With SevenNet-0 (machine-learned potential), we obtain for MgSc6Ir5 (space group Immm) (remark: without LO-TO splitting) a highest Γ-point phonon frequency of 262 cm^-1.
Calculations on Ta6W5Co (space group Immm) with GGA-PBEsol yield a DOS near E_F (about ±0.4 eV) of 0.643 states/eV per atom, a G_Hill of 105.9 GPa, a VRH-averaged elastic modulus E of 279.5 GPa, a highest Gamma-point phonon wavenumber of the calculated cell of 206.6 cm^-1, a ν (Hill average) of 0.319 and an aggregate compressional wave velocity V_P of 4.746 km/s.